At the HISS level, the (001) surface plane of monoclinic FePSe (P2_1/c) (slab thickness = 10.6 Å) shows a theoretical band-gap energy of 1.48 eV.
According to HISS, the (11-20) surface plane of rhombohedral potassium uranium fluoride KUF6 (R-3) (slab thickness = 11.5 Å) has a net magnetic moment μ of 0.12 μ_B/atom.
According to v2-sregTM, Cl substituting for Se in La6As3TeSe2 (P-1) (1 in 6) has a DOS within ~0.4 eV of E_F of 0.442 states/eV per atom.
According to hybrid DFT (HSE06), monoclinic CdBiS2Cl (C2/m) has an a-axis lattice constant of 12.95 Å, a unit-cell edge length b of 3.976 Å and a unit-cell parameter c of 9.555 Å.
At the DFT (r2SCAN) level, the point defect Cd_{In} in orthorhombic ZnInNO (Pmc2_1) (on 1 of 8 sublattice sites) (remark: doubtful: the moment doesn't fit the electron count, so bands are partly filled on this k-mesh) shows a net μ_spin per cell of 0.775 μ_B and a largest on-site spin moment of 0.167 μ_B.
At the DFT-PBEsol level, a slab cut parallel to the (100) plane of Ta-Pd compound Ta8Pd (thickness ~10 Å, V replacing the outermost Ta atoms) shows a mean nearest-neighbour distance of 2.701 Å, a separation of the outermost nuclei along the surface normal of 7.436 Å and a minimum distance d_min from a substitution site to any atom in the rest of the slab of 2.625 Å.
According to DFT-PBEsol, Ni7In3 (C2/m) has a volume per atom of 13.0 A^3/atom.
At the hybrid DFT (HSE06) level, triclinic Mg2Al4Ti2SO11 (P1) (dopants on mutually distant sites) shows a theoretical largest spacing between adjacent energy levels near the Fermi level of 3.821 eV, a theoretical energy gap between occupied and unoccupied states of 3.821 eV and a pair interaction energy E_int (negative values indicate attraction) of -0.302 eV.
At the hybrid DFT (HSE06) level, the (010) surface plane of orthorhombic Fe-Pt-Ni compound FePt3Ni4 (Immm) (slab thickness = 3.7 Å) shows a DOS within ~0.2 eV of E_F of 0.351 states/eV per atom, a spin polarization near the Fermi level of -58.37 % and a largest on-site spin moment of 3.651 μ_B.
According to DFT (r2SCAN), Co substituting for Ru (next to 11 Cu and 1 Ru) in Ru3Cu8 (C2/m) (1 in 9) has an energy of substitution of -0.77 eV.
According to hybrid DFT (HSE06), orthorhombic W-Ni-Co compound WNi2Co (Ama2) (remark: doubtful: the cells may be in different spin or electronic states, so their differences needn't come from the stated change) has a volume per atom of 11.3 A^3/atom.
At the DFT (LDA) level, a neutral Mn vacancy in MnBr2 (P63mc) (24-atom cell, Br-rich) (remark: doubtful: it includes the strain energy of another functional's geometry) shows a ΔE_f of -1.51 eV.
At the DFT-PBEsol level, the (10-10) surface of MgPrGa (P-62m) (6.4 Å film) (remark: doubtful) shows a spin polarization near the Fermi level of 82.66 %.
According to DFT-PBEsol, tetragonal magnesium ruthenium germanide MgRu2Ge2 (I4/mmm) (remark: without LO-TO splitting) has a highest optical phonon frequency at Γ of 293 cm⁻¹.
At the DFT-PBEsol level, the point defect Zn_{Ga} in orthorhombic Zr-Au-Ga compound ZrAuGa (Pnma) (on 1 of 8 sublattice sites) (remark: doubtful: the cells may differ in a second way, such as a distortion that only some of them made, so their differences needn't come from the stated change) shows a DOS within ~0.4 eV of E_F of 0.674 states/eV per atom.
According to DFT-PBEsol, trigonal vanadium palladium gold sulfide V2PdAuS4 (P-3m1) has an a-axis lattice constant of 3.107 Å and a unit-cell parameter c of 14.99 Å.
According to AM05, the (0001) surface of AgSnCl3 (R-3) (12.0 Å film) has an EA of 3.78 eV.
At the HSEsol level, tetragonal Sr-Y-Sn compound SrY2Sn9 (P4/mmm) shows a DOS within ~0.4 eV of E_F of 0.399 states/eV per atom.
According to DFT (r2SCAN), cubic V-Ir-Ga compound V6IrGa (Pm-3) has an a-axis lattice constant of 4.751 Å.
At the rVV10 level, the point defect I_{Se} (site 2 of 4) in triclinic ordered In0.625Ga0.375Se0.5S0.5 (P1) (on 1 of 8 sublattice sites) shows a theoretical largest spacing between adjacent energy levels near the Fermi level of 0.318 eV and a theoretical energy gap between occupied and unoccupied states of 0.000 eV.
According to DFT-PBEsol, the (010) surface plane of monoclinic Ir-Rh-Al compound IrRhAl4 (C2/m) (slab thickness = 7.1 Å) has a surface energy per unit area of 2.29 J/m^2.
According to hybrid DFT (HSE06), the (100) surface plane of tetragonal rubidium nickel oxide Rb3NiO2 (P4_2/mnm) (slab thickness = 9.3 Å) has a largest on-site spin moment of 0.943 μ_B.
According to DFT (r2SCAN), the point defect v_{In}^0 (site 3 of 3) in trigonal gold indium antimonide Au7In6Sb2 (P-3m1) (supercell of 45 atoms) has a DOS within ~0.4 eV of E_F of 0.371 states/eV per atom.
At the HSE12s level, trigonal Mn-Fe-Ni compound MnFe2Ni (P3m1) shows a DOS within ~0.2 eV of E_F of 0.278 states/eV per atom, a spin polarization near the Fermi level of -20.62 % and a largest on-site spin moment of 4.058 μ_B.